Computed values

formula & theory & distance to the nearest Ru atom (at the easiest hop's saddle) [Å] & height above the clean surface's outermost atom (at the easiest hop's saddle) [Å] & Bader charge (at the easiest hop's saddle) [e] & magnitude of its Hirshfeld spin moment (at the easiest hop's saddle) [μB] \\
\hline
individual Os atom on the (0001) surface of Ru & r2SCAN+rVV10 & 2.30 & 1.77 & -0.16 & 1.13 \\